{"compound": "CoCNO₂H₅Cl₂", "space_group": "No. 15", "system": "V_N⁰, supercell size: 48 atoms", "method": "HSE06", "remark": "doubtful", "computed largest Eg near the Fermi energy [eV]": 1.839}
{"compound": "Sc5ZrAu4", "space_group": "P4/mmm", "system": "(110) surface, 9.4 Å film", "method": "r2SCAN", "density of states within about 0.2 eV of the Fermi energy [states/eV per atom]": 0.906}
{"compound": "CrGaSe₃", "space_group": "No. 11", "method": "LDA", "computed electronic band gap [eV]": 0.6}
{"compound": "ZrCoZn4", "space_group": "Pmma", "method": "r2SCAN+rVV10", "formation energy from the elements [eV per atom]": -0.2}
{"compound": "Cd₃SeTe₂", "space_group": "No. 186", "system": "Sb_Te (site 2 of 2), 1 out of 12", "method": "r2SCAN+D3(BJ)", "remark": "doubtful: the moment doesn't fit the electron count, so bands are partly filled on this k-mesh", "computed largest Eg near the Fermi energy [eV]": 0.434, "computed E_LUMO − E_HOMO [eV]": 0.000}
{"compound": "BaScSi(100)", "space_group": "No. 129", "system": "11.9 Å thick", "method": "r2SCAN", "density of states within about 0.2 eV of the Fermi energy [states/eV per atom]": 1.009}
{"compound": "LaPdNiSb₂(100)", "space_group": "No. 129", "system": "4.6 Å thick", "method": "BEEF-vdW", "remark": "doubtful: it includes the strain energy of another functional's geometry", "surface formation energy [J m⁻²]": 0.7}
{"compound": "Ti₄GaAlN₂", "space_group": "No. 187", "system": "V_Ti⁰ (site 1 of 2), relative to the pure elements, supercell of 32 atoms", "method": "TM", "remark": "doubtful: it includes the strain energy of another functional's geometry", "formation energy E_f [eV]": 3.9}
{"compound": "Sc₂ZrN₃", "system": "thin film exposing the (001) face, thickness ≈ 10 Å, indexed as {110} in the underlying cubic cell, Al substituted for the outermost Sc", "method": "HISS", "work function [eV]": 4.4}
{"compound": "WTiC₂", "space_group": "No. 25", "system": "Ti_W⁰, relative to the pure elements, supercell of 32 atoms", "method": "optB88-vdW", "remark": "doubtful: it includes the strain energy of another functional's geometry", "formation energy E_f [eV]": -0.5}
{"compound": "Sr2Sb2Te", "space_group": "I4/mmm", "method": "PBEsol+D3(BJ)", "remark": "doubtful: it includes the strain energy of another functional's geometry", "formation energy from the elements [eV per atom]": -1.0}
{"compound": "Sr₂Ca₂SbBiO", "space_group": "No. 107", "method": "LDA", "orientationally averaged effective hole mass (harmonic average) [m_e]": 0.216}
{"compound": "Zr₅Ti₅Ge₆", "space_group": "No. 38", "system": "V_Zr⁰ (next to 5 Ge, 5 Ti and 5 Zr), supercell size: 32 atoms", "method": "r2SCAN+SOC", "density of states within about 0.4 eV of the Fermi energy [states/eV per atom]": 0.611}
{"compound": "TaPd₁₂Sn₃", "space_group": "No. 123", "system": "Sb_Sn (site 2 of 2), 1 out of 6", "method": "r2SCAN", "density of states within about 0.4 eV of the Fermi energy [states/eV per atom]": 0.331}
{"compound": "Cu₂SnTe₃(010)", "space_group": "No. 44", "system": "6.4 Å thick", "method": "HSE06", "computed direct band gap [eV]": 0.715}
{"compound": "Fe₂Co₃Pd₃", "space_group": "No. 156", "system": "Li_Pd (next to 6 Co and 6 Pd), Li doping level: 16.7%", "method": "PBEsol", "density of states within about 0.4 eV of the Fermi energy [states/eV per atom]": 1.074, "DOS spin polarization near EF [%]": -50.60, "net μ_spin per cell [Bohr magnetons]": 22.05, "largest local magnetic moment (spin contribution) [Bohr magnetons]": 2.777}
{"compound": "ScPtNiGa(101̄0)", "space_group": "No. 186", "system": "3.6 Å thick", "method": "r2SCAN+rVV10", "computed electronic band gap [eV]": 0.0}
{"compound": "BaAlSiF", "space_group": "No. 129", "system": "V_Si⁰, supercell size: 32 atoms", "method": "HSE06", "computed E_LUMO − E_HOMO [eV]": 0.000}
{"compound": "Ta₂AlC MAX phase(112̄0)", "space_group": "No. 194", "system": "6.1 Å thick", "method": "PBEsol", "work function [eV]": 3.8}
{"compound": "IrRh₂Al₄", "space_group": "No. 65", "method": "OFR2", "density of states within about 0.4 eV of the Fermi energy [states/eV per atom]": 0.363}
{"compound": "Zr₂Rh₂InGa", "space_group": "No. 38", "method": "LAK", "remark": "doubtful: it includes the strain energy of another functional's geometry", "ZrRhGa–ZrRhIn mixing energy (P6̄m2 endmembers as reference) [meV atom⁻¹]": 25.26}
{"compound": "PrRh₂Si₂", "space_group": "No. 139", "method": "HSE12s", "net magnetization [Bohr magnetons per atom]": 0.4}
{"compound": "CoPt₄", "space_group": "No. 139", "system": "Fe_Co, 1 out of 5", "method": "r2SCAN", "density of states within about 0.4 eV of the Fermi energy [states/eV per atom]": 1.020, "DOS spin polarization near EF [%]": -18.52, "net μ_spin per cell [Bohr magnetons]": 16.96, "largest local magnetic moment (spin contribution) [Bohr magnetons]": 3.433}
{"compound": "LaRuNAs", "space_group": "No. 129", "system": "V_La⁰, relative to the pure elements, supercell of 32 atoms", "method": "PBEsol", "formation energy E_f [eV]": 4.5}